Calculated properties

| crystal | space group | system | method | result |
|---|---|---|---|---|
| SnSr$_{2}$S$_{3}$Se | Ama2, no. 40 | - | DFT-HSE06 | a-axis length 10.05 Å; lattice constant b 10.64 Å; c-axis lattice parameter 7.463 Å; ρ$_{calc}$ 3.904 g cm⁻³; average nearest-neighbor distance 2.594 Å |
| MoBa$_{3}$O$_{6}$ | C2/m, no. 12 | ε$_{biax}$ = -0.75% in the (001) plane | DFT-r2SCAN | a-axis length 10.43 Å; lattice constant b 6.045 Å; c-axis lattice parameter 6.332 Å; ρ$_{calc}$ 5.980 g cm⁻³; average nearest-neighbor distance 2.141 Å; shortest O nearest-neighbour distance 1.929 Å |